Relaxed structures from a DFT study of the Zn vacancy at the threading screw (c-type) dislocation in ZnO (P63mc)

They can include metastable forms and reference structures, such as a clean host or a free molecule. Learned potentials proposed many of the starting structures, and made any amorphous part.

The defect in the dipole's cell (O336Zn335, charge -2), relaxed in r2SCAN:
671
Lattice="17.7143 -19.567 2.6031 20.9673 19.567 -2.603 0 0 10.4225" pbc="T T T"
O 27.651 12.121 -1.486
O 18.045 12.109 -1.404
O 16.438 14.89 -1.412
O 21.235 12.122 -1.265
O 24.449 12.123 -1.293
O 19.62 14.956 -1.174
Zn 14.755 10.261 -1.06
O 22.841 14.947 -1.103
Zn 27.7 10.229 -0.916
Zn 16.371 13.019 -0.873
O 21.227 17.764 -0.855
Zn 26.102 7.412 -0.787
Zn 16.397 7.49 -0.845
Zn 18.004 10.249 -0.791
Zn 19.619 7.439 -0.662
Zn 21.232 10.241 -0.675
Zn 24.471 10.234 -0.716
Zn 26.089 13.036 -0.699
Zn 19.601 13.059 -0.654
Zn 18 4.656 -0.567
Zn 22.867 7.43 -0.642
Zn 22.844 13.041 -0.596
Zn 17.946 15.861 -0.587
Zn 21.252 4.647 -0.476
Zn 24.52 4.616 -0.548
Zn 21.207 15.841 -0.417
Zn 19.641 1.881 -0.222
Zn 22.896 1.867 -0.22
O 32.338 1.919 -0.16
O 5.117 4.651 -0.103
Zn 24.46 -0.892 0.123
Zn 1.851 0.9 0.084
Zn 5.101 0.892 0.101
Zn 33.923 0.871 0.15
Zn 37.268 0.894 0.096
O 8.296 4.776 0.102
Zn 14.606 -0.885 0.204
Zn 27.654 -0.854 0.223
Zn 8.305 0.849 0.206
O 9.763 2.129 0.192
O 34.01 4.652 0.159
O 9.988 7.462 0.435
Zn 16.354 -3.662 0.532
Zn 6.716 3.668 0.512
O 11.46 -4.643 0.631
Zn 26.077 -3.651 0.56
O 11.643 4.649 0.623
O 30.792 4.658 0.625
O 11.595 10.268 0.576
O 30.995 -4.629 0.673
Zn 11.536 1.549 0.775
O 13.213 7.471 0.801
Zn 27.632 -6.518 0.948
Zn 13.137 -3.589 0.872
Zn 30.906 -1.26 0.879
Zn 32.44 3.545 0.857
Zn 9.822 3.929 0.943
Zn 8.276 6.586 0.87
O 29.235 7.454 0.892
O 14.812 10.278 0.922
Zn 29.207 -3.802 1.01
O 32.864 -1.954 1.045
O 8.283 -4.614 1.102
O 13.443 1.997 1.104
O 27.629 4.622 1.128
O 16.429 7.47 1.135
O 27.631 10.245 1.063
O 16.424 13.082 1.104
Zn 11.567 -6.503 1.249
O 9.959 -1.713 1.218
O 29.313 1.747 1.168
O 14.836 4.699 1.155
Zn 11.537 6.535 1.234
O 26.033 7.435 1.189
O 18.031 10.269 1.187
Zn 30.876 -6.474 1.324
Zn 30.909 6.469 1.305
O 19.623 7.429 1.317
O 22.839 7.429 1.338
O 21.231 10.259 1.305
O 24.434 10.265 1.263
O 19.63 13.093 1.326
O 26.042 13.088 1.282
Zn 9.95 -9.334 1.375
O 5.1 -4.618 1.411
O 18.002 4.608 1.414
O 24.464 4.593 1.435
Zn 13.138 9.355 1.393
O 22.835 13.081 1.383
O 18.023 15.918 1.395
Zn 9.975 -3.693 1.522
Zn 29.328 3.626 1.52
O 21.231 4.606 1.506
Zn 29.303 9.299 1.528
Zn 14.735 12.163 1.54
Zn 8.35 -6.519 1.62
O 6.711 -1.812 1.591
O 26.131 1.762 1.617
O 21.229 15.892 1.562
Zn 32.458 -3.714 1.717
O 3.495 -1.81 1.74
O 35.718 -1.766 1.668
O 16.362 1.772 1.682
Zn 13.149 3.834 1.674
Zn 27.703 6.483 1.691
Zn 14.756 6.596 1.668
Zn 16.367 9.359 1.709
O 19.609 1.801 1.76
O 22.871 1.791 1.762
Zn 26.069 9.293 1.8
Zn 17.982 12.137 1.832
Zn 27.667 12.073 1.753
Zn 16.341 14.95 1.776
Zn 17.98 6.521 1.913
Zn 24.476 6.49 1.944
Zn 19.604 9.316 1.895
Zn 22.844 9.307 1.929
Zn 24.455 12.112 1.937
Zn 6.755 -3.745 2.014
Zn 16.344 3.728 2.011
Zn 26.141 3.685 2.028
Zn 21.231 6.512 2.012
Zn 21.214 12.118 1.964
O 17.932 -0.992 2.099
O 21.206 -0.985 2.083
O 24.472 -0.999 2.106
O 1.852 0.986 2.069
O 5.123 0.985 2.09
O 37.246 1.007 2.081
Zn 19.575 14.931 2.059
Zn 22.828 14.907 2.125
Zn 3.497 -3.736 2.173
O 14.57 -1.045 2.238
O 27.707 -1.046 2.212
Zn 27.881 0.912 2.201
O 8.348 1.013 2.208
O 33.857 1.044 2.177
Zn 19.604 3.73 2.187
Zn 22.87 3.715 2.189
Zn 8.258 -0.925 2.293
Zn 33.964 -0.942 2.295
Zn 11.059 -0.64 2.279
Zn 14.644 0.962 2.303
O 19.573 -14.92 2.429
O 19.576 -3.754 2.376
O 22.828 -3.757 2.392
Zn 5.114 -0.957 2.446
Zn 21.185 17.695 2.369
O 16.303 -14.923 2.495
O 16.326 -3.753 2.512
O 26.075 -3.756 2.544
Zn 1.87 -0.946 2.48
Zn 37.301 -0.933 2.454
Zn 17.982 0.949 2.468
Zn 21.251 0.949 2.491
Zn 24.551 0.948 2.458
O 6.744 3.757 2.503
O 17.95 -12.139 2.621
O 21.199 -12.125 2.604
O 19.579 -9.331 2.642
O 17.962 -6.533 2.617
O 21.199 -6.532 2.564
O 24.417 -12.08 2.733
O 22.812 -9.311 2.682
O 24.449 -6.537 2.664
O 11.539 1.123 2.717
O 14.705 -12.123 2.795
O 16.344 -9.345 2.753
O 14.726 -6.572 2.822
Zn 19.583 -1.828 2.808
Zn 22.848 -1.824 2.821
O 31.017 -1.33 2.77
Zn 3.475 1.826 2.802
Zn 35.557 1.797 2.83
O 32.362 3.689 2.836
O 8.345 6.568 2.847
O 26.068 -9.332 2.873
O 27.675 -6.553 2.925
O 13.084 -3.795 2.861
Zn 16.305 -1.806 2.866
Zn 6.705 1.826 2.924
O 9.945 3.853 2.895
Zn 17.943 -15.89 2.989
Zn 21.189 -15.889 2.991
O 13.099 -9.32 3.01
O 29.276 -3.825 2.955
Zn 26.093 -1.799 2.951
O 9.989 9.319 3.031
Zn 14.696 -15.919 3.119
O 11.464 -12.112 3.095
Zn 17.979 -4.626 3.13
Zn 21.206 -4.623 3.072
Zn 5.085 4.631 3.117
Zn 19.579 -13.093 3.177
Zn 22.801 -13.083 3.237
Zn 19.594 -7.449 3.235
O 11.493 -6.507 3.23
Zn 24.436 -4.618 3.156
Zn 9.812 1.923 3.236
O 11.599 6.498 3.217
Zn 16.346 -13.107 3.264
Zn 17.983 -10.289 3.298
Zn 21.196 -10.266 3.27
Zn 22.809 -7.426 3.267
O 30.929 -6.482 3.306
Zn 14.781 -4.677 3.328
Zn 29.254 -1.792 3.261
Zn 32.21 1.721 3.263
Zn 34.035 4.577 3.327
O 30.84 6.485 3.288
Zn 24.399 -10.226 3.396
O 9.882 -9.309 3.353
Zn 16.391 -7.472 3.354
Zn 13.201 -1.934 3.425
Zn 8.246 4.685 3.406
O 13.206 9.296 3.374
Zn 13.124 -13.106 3.499
Zn 14.759 -10.28 3.476
Zn 26.017 -7.442 3.451
Zn 27.601 -4.637 3.456
O 9.771 -3.836 3.492
O 29.119 3.768 3.507
O 29.247 9.302 3.509
O 14.819 12.116 3.519
Zn 13.166 -7.461 3.647
O 8.252 -6.547 3.6
O 13.14 3.591 3.643
O 14.787 6.463 3.643
Zn 27.643 -10.225 3.654
O 32.533 -3.631 3.687
O 27.613 6.517 3.673
Zn 9.923 7.456 3.651
O 16.41 9.29 3.687
O 27.635 12.102 3.733
Zn 11.548 -10.281 3.78
Zn 29.252 -7.401 3.754
Zn 11.549 -4.627 3.828
Zn 30.879 4.565 3.829
O 26.027 9.308 3.78
Zn 11.541 10.275 3.808
O 18.026 12.113 3.808
O 16.448 14.943 3.752
Zn 30.816 -4.574 3.907
Zn 11.473 4.647 3.875
O 18 6.467 3.892
O 24.425 6.469 3.926
O 19.622 9.29 3.874
O 22.831 9.297 3.909
O 21.232 12.12 3.945
O 24.444 12.134 3.917
Zn 9.951 -7.465 4.013
O 6.683 -3.649 4.004
O 11.352 -1.377 3.988
O 30.615 1.017 4.04
O 26.02 3.637 4.018
O 16.372 3.65 3.989
O 21.217 6.479 3.991
Zn 13.123 7.453 4.048
O 19.624 14.944 4.043
Zn 29.308 7.413 4.107
Zn 14.75 10.263 4.15
O 22.846 14.949 4.107
O 3.472 -3.676 4.153
O 27.485 0.735 4.215
O 19.592 3.678 4.165
O 22.81 3.672 4.168
Zn 32.113 -1.674 4.327
O 8.183 -0.794 4.273
O 34.005 -0.823 4.291
O 14.618 0.844 4.304
Zn 28.981 1.979 4.258
Zn 14.692 4.619 4.347
Zn 27.691 10.212 4.304
Zn 16.361 13.067 4.313
Zn 8.275 -4.768 4.382
Zn 9.56 -2.144 4.367
O 5.062 -0.878 4.426
O 37.302 -0.881 4.43
O 17.939 0.892 4.445
O 24.397 0.869 4.435
Zn 12.783 1.733 4.359
Zn 27.654 4.688 4.413
Zn 16.352 7.443 4.362
Zn 26.063 7.445 4.428
Zn 17.98 10.245 4.413
O 21.229 17.757 4.352
O 1.855 -0.89 4.459
O 21.187 0.892 4.47
Zn 19.592 7.438 4.545
Zn 21.218 10.24 4.536
Zn 24.455 10.248 4.497
Zn 26.084 13.045 4.513
Zn 5.102 -4.66 4.636
Zn 17.947 4.643 4.645
Zn 22.842 7.437 4.57
Zn 19.595 13.044 4.556
Zn 22.837 13.044 4.617
Zn 17.959 15.834 4.648
Zn 24.463 4.631 4.661
Zn 21.212 4.651 4.735
O 19.597 -1.875 4.791
O 22.854 -1.881 4.804
Zn 35.596 -1.846 4.798
O 3.52 1.875 4.784
Zn 16.252 1.86 4.81
O 35.701 1.897 4.816
Zn 21.214 15.835 4.791
Zn 6.673 -1.874 4.912
O 16.355 -1.874 4.856
O 26.135 -1.879 4.937
Zn 26.064 1.842 4.899
O 6.814 1.864 4.909
O 17.941 -15.807 4.97
O 21.203 -15.815 4.972
Zn 3.463 -1.881 4.978
Zn 19.568 1.877 4.976
Zn 22.825 1.871 4.986
O 14.673 -15.814 5.097
O 17.968 -4.652 5.111
O 21.221 -4.652 5.052
O 24.486 -4.654 5.14
O 5.147 4.644 5.101
O 16.333 -13.044 5.243
O 19.589 -13.039 5.156
O 22.83 -13.03 5.219
O 19.597 -7.448 5.214
O 22.844 -7.435 5.247
O 29.45 -1.888 5.225
O 10.136 1.889 5.167
O 17.981 -10.264 5.276
O 21.215 -10.239 5.25
O 16.38 -7.494 5.332
O 14.794 -4.773 5.308
Zn 17.99 -0.886 5.319
Zn 21.234 -0.897 5.31
Zn 24.493 -0.889 5.334
Zn 1.875 0.903 5.294
Zn 5.141 0.894 5.318
Zn 34.063 0.91 5.315
Zn 37.303 0.899 5.296
O 32.605 2.144 5.278
O 34.108 4.771 5.304
Zn 17.915 -17.736 5.396
O 24.451 -10.225 5.375
O 26.089 -7.453 5.431
O 27.737 -4.665 5.433
O 13.331 -2.122 5.402
Zn 27.825 -0.869 5.404
Zn 14.787 -0.841 5.419
Zn 8.486 0.89 5.412
O 8.403 4.656 5.377
O 13.085 -13.047 5.474
O 14.724 -10.252 5.455
O 13.103 -7.461 5.631
Zn 19.608 -3.676 5.609
Zn 22.848 -3.678 5.622
O 10.002 7.451 5.632
Zn 16.314 -14.965 5.731
Zn 19.566 -14.948 5.659
O 29.337 -7.455 5.737
Zn 16.372 -3.664 5.723
Zn 6.736 3.666 5.742
Zn 21.192 -12.122 5.835
O 11.493 -10.266 5.762
Zn 17.995 -6.487 5.842
Zn 21.214 -6.478 5.798
O 11.45 -4.643 5.826
Zn 26.084 -3.656 5.781
O 11.631 4.648 5.849
O 30.755 4.671 5.826
O 11.598 10.256 5.789
Zn 17.971 -12.152 5.853
Zn 19.594 -9.307 5.874
Zn 22.808 -9.284 5.919
Zn 24.447 -6.47 5.9
O 30.963 -4.643 5.89
Zn 30.85 1.413 5.905
Zn 14.744 -12.156 6.01
Zn 24.392 -12.093 5.979
Zn 16.389 -9.353 5.985
O 9.881 -7.463 5.997
Zn 11.558 -1.541 5.982
O 13.201 7.448 6.025
Zn 26.039 -9.296 6.105
Zn 14.813 -6.584 6.072
Zn 27.667 -6.479 6.148
Zn 13.27 -3.923 6.149
Zn 29.287 -3.567 6.131
Zn 9.954 3.594 6.087
Zn 32.557 3.872 6.097
Zn 8.33 6.503 6.066
O 29.221 7.484 6.089
O 14.81 10.258 6.129
Zn 13.159 -9.343 6.239
Zn 11.547 -12.163 6.333
O 9.652 -1.992 6.31
O 28.904 1.988 6.253
O 14.81 4.617 6.321
O 16.411 7.442 6.339
O 27.643 10.289 6.282
O 16.447 13.034 6.293
Zn 11.556 -6.53 6.432
O 8.262 -4.694 6.358
O 32.487 -1.71 6.417
O 13.134 1.72 6.431
O 27.59 4.701 6.386
O 26.016 7.475 6.406
O 18.031 10.242 6.391
Zn 30.857 -6.469 6.55
Zn 11.523 6.507 6.471
Zn 30.89 6.503 6.498
O 19.621 7.427 6.525
O 21.233 10.26 6.516
O 24.434 10.282 6.476
O 19.637 13.085 6.537
O 26.057 13.106 6.492
Zn 9.953 -9.348 6.582
O 5.1 -4.608 6.617
O 17.996 4.616 6.63
O 24.444 4.607 6.642
O 22.834 7.437 6.55
Zn 13.14 9.334 6.603
O 22.843 13.086 6.596
O 18.033 15.916 6.634
Zn 32.457 -3.677 6.734
Zn 13.117 3.699 6.739
O 21.225 4.612 6.717
Zn 29.308 9.325 6.741
Zn 14.748 12.14 6.738
O 35.737 -1.817 6.795
O 16.384 1.816 6.809
Zn 14.742 6.521 6.842
O 21.249 15.89 6.77
Zn 8.34 -6.591 6.868
Zn 9.947 -3.829 6.879
O 6.738 -1.767 6.886
O 26.057 1.758 6.879
Zn 29.284 3.766 6.854
Zn 27.688 6.563 6.932
Zn 16.363 9.331 6.911
O 3.501 -1.805 6.96
O 19.601 1.809 6.961
O 22.837 1.799 6.971
Zn 26.077 9.335 7.018
Zn 18.001 12.101 7.041
Zn 16.405 14.85 7.042
Zn 17.976 6.527 7.122
Zn 19.61 9.31 7.106
Zn 22.849 9.314 7.141
Zn 24.471 12.129 7.149
Zn 6.755 -3.724 7.215
Zn 16.34 3.748 7.232
Zn 26.114 3.693 7.229
Zn 21.23 6.515 7.224
Zn 24.472 6.503 7.158
Zn 21.226 12.118 7.178
O 17.964 -0.981 7.309
O 21.227 -0.983 7.294
O 24.497 -1.004 7.321
O 1.884 0.984 7.278
O 5.16 0.996 7.303
O 34.073 1.041 7.331
O 37.301 0.988 7.286
Zn 19.603 14.921 7.269
Zn 22.853 14.912 7.338
O 17.973 -17.686 7.378
Zn 3.501 -3.733 7.391
O 14.741 -1.007 7.421
Zn 34.155 -0.901 7.425
O 8.523 1.051 7.448
Zn 19.601 3.735 7.392
Zn 22.86 3.721 7.405
O 27.863 -1.066 7.456
Zn 8.455 -0.956 7.511
Zn 31.355 -0.644 7.469
Zn 12.036 0.647 7.492
Zn 14.838 0.93 7.509
Zn 27.816 0.953 7.504
O 19.594 -14.918 7.64
O 19.596 -3.752 7.59
O 22.848 -3.763 7.602
Zn 21.244 17.691 7.585
O 16.332 -14.912 7.713
O 16.344 -3.752 7.714
Zn 37.301 -0.952 7.654
Zn 1.87 -0.947 7.691
Zn 5.123 -0.945 7.672
Zn 21.229 0.949 7.705
Zn 24.482 0.94 7.688
Zn 17.983 0.961 7.666
O 6.762 3.756 7.723
O 17.968 -12.133 7.833
O 21.219 -12.13 7.816
O 17.974 -6.534 7.824
O 21.213 -6.537 7.777
O 26.104 -3.762 7.76
O 30.864 1.136 7.844
O 19.592 -9.333 7.854
O 22.832 -9.325 7.897
O 24.461 -6.535 7.879
O 11.553 -1.117 7.926
O 14.739 -12.08 7.99
O 24.46 -12.122 7.956
O 16.361 -9.331 7.963
O 14.746 -6.562 8.049
Zn 19.608 -1.826 8.025
Zn 22.867 -1.833 8.028
Zn 3.507 1.831 8.009
O 8.362 6.574 8.042
O 26.078 -9.334 8.083
O 27.701 -6.554 8.125
O 13.145 -3.845 8.102
O 29.358 -3.769 8.125
Zn 16.383 -1.822 8.139
Zn 26.152 -1.799 8.092
Zn 6.788 1.81 8.074
Zn 35.688 1.819 8.105
O 10.008 3.799 8.077
O 32.471 3.884 8.052
Zn 17.962 -15.888 8.199
Zn 21.21 -15.888 8.2
O 13.102 -9.309 8.219
O 9.987 9.321 8.243
Zn 14.712 -15.905 8.312
O 11.469 -12.097 8.317
Zn 18 -4.63 8.331
Zn 21.225 -4.628 8.283
Zn 32.586 1.931 8.345
Zn 5.104 4.623 8.338
Zn 19.593 -13.092 8.389
Zn 19.606 -7.451 8.445
O 11.492 -6.488 8.415
Zn 24.46 -4.615 8.377
Zn 13.279 -1.917 8.447
Zn 16.358 -13.094 8.468
Zn 22.818 -13.091 8.453
Zn 17.994 -10.285 8.511
Zn 21.208 -10.27 8.482
Zn 22.825 -7.436 8.476
O 30.928 -6.496 8.532
Zn 8.309 4.678 8.543
O 11.597 6.51 8.453
O 30.839 6.507 8.478
Zn 24.422 -10.255 8.603
O 9.883 -9.281 8.563
Zn 16.411 -7.468 8.579
Zn 14.843 -4.681 8.614
Zn 27.668 -4.634 8.608
Zn 9.893 1.938 8.639
Zn 34.158 4.663 8.612
O 13.206 9.311 8.584
Zn 13.17 -13.023 8.721
Zn 14.773 -10.249 8.689
Zn 26.037 -7.44 8.653
O 32.645 -3.812 8.711
Zn 29.266 -1.885 8.674
O 13.322 3.84 8.711
O 29.25 9.301 8.72
O 14.827 12.108 8.719
Zn 13.166 -7.448 8.848
O 8.304 -6.453 8.844
O 9.952 -3.582 8.848
O 29.291 3.575 8.828
O 14.839 6.55 8.823
Zn 27.646 -10.243 8.864
O 27.657 6.455 8.907
Zn 9.922 7.46 8.873
O 16.428 9.322 8.891
Zn 11.547 -10.259 8.993
Zn 29.255 -7.419 8.977
Zn 11.543 4.629 9.047
O 26.046 9.288 8.995
Zn 11.54 10.277 9.018
Zn 11.618 -4.64 9.08
Zn 30.877 -4.588 9.108
Zn 30.95 4.614 9.078
O 18.022 6.478 9.105
O 24.449 6.457 9.138
O 19.637 9.288 9.086
O 22.842 9.292 9.12
Zn 9.969 -7.442 9.246
O 6.721 -3.643 9.193
O 31.095 -1.251 9.242
O 11.743 1.379 9.203
O 26.072 3.628 9.211
O 16.413 3.653 9.223
O 21.238 6.475 9.203
Zn 13.14 7.465 9.24
Zn 29.32 7.418 9.339
O 3.501 -3.675 9.37
O 34.272 -0.772 9.404
O 19.631 3.676 9.373
O 22.852 3.668 9.384
O 8.476 -0.836 9.512
O 14.914 0.799 9.49
O 27.786 0.802 9.485
Zn 6.741 -7.434 9.563
Zn 8.402 -4.611 9.551
Zn 32.836 -2.089 9.554
Zn 10.312 -1.725 9.568
O 5.155 -0.887 9.649
O 37.376 -0.877 9.632
O 18.037 0.883 9.646
Zn 13.534 2.147 9.583
Zn 27.77 4.576 9.582
Zn 14.82 4.769 9.602
O 1.907 -0.891 9.67
O 21.25 0.892 9.685
O 24.495 0.88 9.664
Zn 29.637 1.717 9.651
Zn 5.149 -4.64 9.849
Zn 6.844 -1.854 10.016
O 19.57 -1.873 10.006
O 22.831 -1.882 10.009
O 3.489 1.876 9.992
O 16.278 -1.86 10.123
O 26.074 -1.891 10.079
Zn 35.727 -1.852 10.118
Zn 26.215 1.832 10.053
O 6.736 1.879 10.064
Zn 16.425 1.878 10.13
O 35.622 1.866 10.088
O 17.965 -15.811 10.182
O 21.22 -15.81 10.181
Zn 3.53 -1.874 10.18
O 14.712 -15.803 10.304
O 17.941 -4.643 10.314
O 21.206 -4.649 10.263
O 19.591 -13.032 10.368
O 22.833 -13.037 10.432
O 19.582 -7.439 10.426
O 24.469 -4.653 10.357
O 12.955 -1.883 10.377
O 16.344 -13.026 10.45
O 17.97 -10.241 10.49
O 21.21 -10.238 10.461
O 22.833 -7.435 10.456
Zn 17.951 -0.889 10.537
Zn 21.214 -0.899 10.523
Zn 17.957 -17.74 10.611
O 24.444 -10.233 10.58
O 26.067 -7.473 10.633
O 16.343 -7.441 10.555
O 14.687 -4.651 10.584
O 27.679 -4.731 10.589
O 29.168 -2.053 10.632
O 13.123 -12.994 10.697
O 14.728 -10.222 10.668
O 13.088 -7.445 10.829
Zn 19.591 -3.677 10.818
Zn 22.834 -3.676 10.835
Zn 16.354 -14.944 10.934
Zn 19.586 -14.942 10.87
Zn 21.199 -12.121 11.047
O 11.492 -10.247 10.971
O 29.331 -7.447 10.96
Zn 21.206 -6.477 11.007
Zn 17.98 -12.132 11.063
Zn 19.593 -9.3 11.086
Zn 22.807 -9.286 11.125
Zn 17.984 -6.474 11.061
Zn 24.437 -6.472 11.106
Zn 14.781 -12.111 11.24
Zn 24.404 -12.105 11.177
Zn 16.384 -9.307 11.199
O 9.89 -7.446 11.222
Zn 26.028 -9.311 11.315
Zn 14.76 -6.499 11.269
Zn 11.549 -12.143 11.537
Zn 13.157 -9.318 11.451
O 17.943 -17.691 12.593
